Calculated properties

crystal; case; method; remark; result
Hf(HI)(NH)I₂* dissociation into Hf(NH)I₂* and HI* on the Hf/N-terminated HfN(100) surface; -; harmonic transition-state theory on rev-vdW-DF2; "this method missed its lab check on barriers; freeing the products takes more than this barrier; a reactant or product has no intact minimum"; "log10 k_f(200 °C) in s⁻¹ 10.5; log10 k_f(300 °C) in s⁻¹ 10.9; log10 k_f(400 °C) in s⁻¹ 11.2"
bixbyite Y₂O₃; Ca–Ca defect pair (Ca_Y–Ca_Y), defect charge -1, S = 1/2, Y positions (6 × O, d_avg = 2.28 Å) and (6 × O, d_avg = 2.28 Å), ~C1 point symmetry; PBEsol on HSE06 geometries; this charge is never the stable one; "total net spin on calcium atoms 0.00 electrons; total net spin on oxygen atoms 1.02 electrons; total net spin on yttrium atoms -0.02 electrons"
gaseous TiCl2(OH)2; name: dichlorodihydroxotitanium; binary-encounter-Bethe (BEB) theory on G0W0 levels//ωB97X-D3(BJ); not checked against measurements; "electron-impact TICS at 100 eV 14.0 Å²; electron-impact TICS at 200 eV 11.4 Å²; electron-impact TICS at 500 eV 6.79 Å²; electron-impact TICS at 1000 eV 4.15 Å²"
Ga–As oxidation by Br₂(aq) in GaAs modeled as the Ga(OH)₂(H₂O)-AsH₂ cluster; 1 M etchant, +3 explicit H2O, multi-step oxidation; r2SCAN-D4/SMD//B3LYP-D4; "this method missed its lab check; rough, as its top isn't a saddle; the metal has fewer neighbors than in many solids, so may react far more easily than its film; the metal may hold too few waters; ωB97M-V's barriers on metals are below measured ones"; "effective activation Gibbs energy at 25 °C (maximum rise above the lowest preceding minimum, reactants included) 14.5 kJ mol⁻¹; log10 of the reaction rate per bond in 1/s from the Eyring equation at 25 °C with 1 M etchant 10.3"
unsupported (101) nanosheet comprising 6 cationic layers of t-Hf₀.₅Zr₀.₅O₂ (P42/nmc); indexed on a 3.6 × 3.6 × 5.2 Å cell, Hf and Zr in alternate planes, bare, doped with 1 N for O and 1 F for O per 45 Å² cell, dopants in the outermost cation layer; one-shot HSE06 on r2SCAN+rVV10 orbitals and geometries; "not checked against measurements; the doped film is only metastable; the k-mesh can miss a band edge"; "ionization energy of the surface near the dopants 7.47 eV; E_vac − E_VBM at the far surface 7.72 eV; E_vac − E_CBM at the surface near the dopants 2.02 eV; electron affinity E_ea of the film face away from the dopants 2.27 eV; calculated E_g (counting any surface states) 5.45 eV"
the gas-phase reaction In(NMe2)3 → In(NMe2)2 + NMe2; -; a collision-limit estimate on r2SCAN-D4//PBE0-D3(BJ); not checked against measurements; common logarithm of an upper bound on the high-pressure-limit rate constant in s⁻¹ at 200 °C 0.4
HfO₂(001) (monoclinic, aminated, 3.8 bridging NH₂ + 3.8 bridging OH per nm²); "surface N atom (bonded to 3 H and Hf; 1.0 Å above the adsorbate-free surface's top heavy atom) beside reacted HF (split into F (on Hf) and H (on N)), surface coverage 0.95 nm⁻²"; HSE06 ΔSCF on r2SCAN+rVV10 geometries; "its lab check passed, but had no case like this; the surface is metastable, as it has a lower form; other products may be lower"; BE(N 1s) relative to E_vac of the surface prior to adsorption (single-line experimental calibration) 405.19 eV
AlN (101̄0) face with all top aluminum sites singly occupied by OH and all top nitrogen sites singly occupied by hydrogen; W atom (bonded to 6 F, and to O of the surface) of intact adsorbed WF6, surface coverage 1.08 nm⁻²; HSE06 ΔSCF on r2SCAN+rVV10 geometries; "its lab check passed, but had no case like this; the surface is metastable, as it has a lower form; partly dissociated, with a bond stretched by over 18%; its calibration, in a metal, may not carry over; at best metastable, as a reacted form is lower; a bond of the surface opens; less sure, as electrons probably drifted into a level that the hole pulls down; functionals disagree widely; less sure for a transition metal in a compound"; BE(W 4f7/2) relative to E_vac of the surface prior to adsorption (single-line experimental calibration) 42.84 eV
interstitial C near the SiO₂/4H-SiC interfaces on both polar faces (model 3); a-SiO₂/4H-SiC(0001̄) (C face), interface 2, 0.6 Å into the a-SiO₂, q = +2: 1 C + 1 O neighbours, q = -2: 1 C + 1 H + 1 O + 1 Si neighbours; DFT-HSE06; "one site in one model; a metastable level; includes a wider rearrangement of the stack; this method missed its lab check"; "ε_vert(+1 → 0) − E_VBM of 4H-SiC 1.37 eV; reorganisation energy released in charge state 0 after vertical charge transition from +1 1.05 eV; ε_vert(0 → +1) − E_VBM of 4H-SiC -0.03 eV; reorganisation energy released in charge state +1 after vertical charge transition from 0 0.35 eV; ΔQ between the relaxed geometries of charge states +1 and 0 1.9 amu^½ Å"
reaction Si2Cl6* → SiCl2SiCl3* + Cl* on Si-terminated IrSi(011) (axes b < a < c) precovered with 2.5 CH2CHCH2 per nm²; in-plane cell area 1.57 nm²; RPBE//rev-vdW-DF2; "the barrier may be too high, as the path starts above the reactants' lowest state; the reactant is unbound in this method, so this means little"; activation barrier relative to the adsorbed reactant 1.83 eV
amorphous indium gallium zinc oxide with an atomic ratio of In:Ga:Zn = 1:1:4; "O atom (bonded to 1 Ga and 3 Zn; 3.65 Å from the defect) at interstitial H (charge +1; as a hydroxyl; nearest metals Zn at 2.3 Å, Ga at 2.4 Å, Zn at 2.5 Å, Ga at 2.6 Å and Zn at 3.1 Å)"; DFT-r2SCAN; "not checked against measurements; a learned potential made the glass; includes a lasting rearrangement of the glass; without the cell's charged background, about 0.2 eV higher per unit of positive charge; with the core hole its sign may differ"; "initial-state O 1s binding energy relative to the average for oxygen in the defect-free film 0.27 eV; O 1s binding energy shift in the initial-state approximation, relative to the same atom without the defect 0.05 eV"
bare monoclinic ZrO2(001); "etch step *ZrCl2 + HCl(g) → *ZrCl2-Cl + H (on 1 O), where Cl is shared with Zr (HCl splitting its H-Cl bond; once the site has reacted with 2 HCl), 1.07 nm² cell"; HSE06-D3(BJ)//r2SCAN+rVV10; "not checked against measurements; the surface is metastable, as it has a lower form"; "reaction energy from separated reactants to product -1.37 eV; E_product,min − E_reactants for the same dissociation, product bonding not necessarily as written -1.43 eV"